Calculated properties

Ca<sub>2</sub>Si<sub>5</sub>N<sub>8</sub> [Cc, monoclinic] was studied in the Bethe-Salpeter equation (on r²SCAN's bands), where its binding energy of the lowest singlet exciton by the Bethe-Salpeter equation equals 0.462 eV, its height of the lowest singlet exciton above the lowest triplet equals 74.1 meV, its separation of the lowest singlet from the first that isn't dark equals 0.000 meV and its height of the first bright exciton above the lowest singlet equals 392 meV.
Ba<sub>2</sub>NbS<sub>4</sub> [I4/mmm, tetragonal] was studied in G0W0@r²SCAN, where its narrowing of the bands at the Fermi level by G0W0 from r2SCAN equals 1 %, its occupied bandwidth by G0W0 from r2SCAN equals 6.68 eV and its quasiparticle weight Z at the Fermi level by G0W0 from r2SCAN equals 0.617.